Computed values

[HSE06] N-on-O substitution close to the Al2O3/Al0.25Ga0.75N(0001) heterointerface, in a-Al2O3, 0.7 Å from interface 1 with the Ga face (0001) of Al0.25Ga0.75N, bonded to 2 Al and 1 Ga (remark: one site in one model): net spin polarization N↑ − N↓ in charge state +2 = 1 μB, N–N bond length, the shortest bond of the N atom, in charge state +2 = 1.393 Å, partial charge of the nitrogen atom from intrinsic atomic orbitals, charge state +2 = -0.39 e, Hirshfeld spin population of the most spin-polarized atom, N, charge state +2 = 0.53 μB
[HSE06] V_Ge near the interface of SiO2 on a strain-relaxed Si0.25Ge0.75(001) substrate, at a depth of 2.1 Å in the Si0.25Ge0.75 from interface 2, with 2 Ge + 2 Si as nearest neighbors (remark: one site in one model; the carrier is trapped on other atoms nearby): net spin polarization N↑ − N↓ in charge state -2 = 0.00 μB, shortest Si-Ge distance across the vacancy in charge state -2 = 2.48 Å